When the reaction Al(THF)* + 3 F* → Al vacancy + AlF3(THF)(g) at a top Al atom (originally bonded to 6 F) on 6-fold site of α-AlF₃(011̄2) (1.92 nm² cell) is calculated with r2SCAN+rVV10 (remark: not checked against measurements; a state may be metastable), the energy to desorb the etch product is 5.81 eV.